BeSn2ZnTe4 [C2/m] was studied in HSE06, where its computed energy band gap equals 0.00 eV.
Within HISS, Co4NiPtGa6 [I4/mmm] (under 5 GPa) is found to have a computed energy band gap of 0.00 eV.
Ga3AlN4 [I-42m] (-4.5% uniaxial strain along [001]) was studied in B1WC, where its computed energy band gap equals 3.48 eV. In experiments on Al0.25Ga0.75N (alloy), the optical gap is 4.2 eV (film, nanostructure, 10 K, approximate absorption edge, waveguide layer in GaN quantum dot heterostructure, photoluminescence excitation).
Within HISS, CdY2Ag [P4/mmm] (+2.4% biaxial strain in the (001) plane) is found to have a computed energy band gap of 0.00 eV.